First-principles data

bare (111)-oriented iridium surface, C atom (bonded to H, 2 C and Ru; one of 7 alike) of intact adsorbed Ru(EtCp)2, coverage 0.98 per nm²
functional: r²SCAN ΔSCF on r²SCAN+rVV10 geometries
remark: not checked against measurements; partly dissociated, with a bond stretched by over 18%; at best metastable, as a reacted form is lower
core-level C 1s binding-energy shift (relative to C bonded to H, 2 C and Ru in gaseous Ru(EtCp)2, a mean over 7 such atoms, after adding the adsorbate-free surface's work function): 0.40 eV
initial-state part of the C 1s shift (relative to C bonded to H, 2 C and Ru in gaseous Ru(EtCp)2, a mean over 7 such atoms, after adding the adsorbate-free surface's work function): 2.27 eV
final-state (screening) part of the C 1s shift (relative to C bonded to H, 2 C and Ru in gaseous Ru(EtCp)2, a mean over 7 such atoms, after adding the adsorbate-free surface's work function): -1.87 eV